Computed values

Q: What does r2SCAN ΔSCF on r2SCAN+rVV10 geometries give for a surface Mo atom (bonded to H and 10 Mo, and to C and Ga of the adsorbate; 0.2 Å above the adsorbate-free surface's top heavy atom) beside reacted GaEt3 (split into C4H10Ga (on Mo) and C2H5 (on Mo)) on clean Mo(110) (at a coverage of 0.89/nm²) (remark: its lab check passed, but had no case like this; other products may be lower)?
A: The BE(Mo 3d5/2) relative to the Fermi edge with single-line experimental calibration is 228.00 eV, the Mo 3d5/2 binding energy shift relative to the substrate peak is 0.10 eV, the initial-state Mo 3d5/2 chemical shift referenced to the substrate signal is 0.22 eV and the final-state (screening) contribution to the Mo 3d5/2 binding energy shift from the substrate line is -0.12 eV.